{"formula": "IrSn", "sg": "P-62m", "xc": "r²SCAN", "density [g/cm³]": 12.98, "energy above competing phases [meV/atom]": 16, "cohesive energy [eV/atom]": 5.43, "states at Fermi level [per eV per atom]": 0.19}